DFT results

We ran DFT (PBEsol) on Cu substituting for Rh at the coincidence interface of RhAl(110) with O-terminated α-quartz SiO2(0001) (one solute atom per 1.25 nm², matched at 10:6 surface cells, rotated by 0°, SiO2 strained by 0.9% and -1.1%) (remark: not checked against measurements; an idealized interface, with no sites tried inside the SiO2; the partner has distorted) and found that its E$_{seg}$ at the most stable segregation site, relative to a substitutional site in bulk RhAl (negative if bound) is -2.75 eV.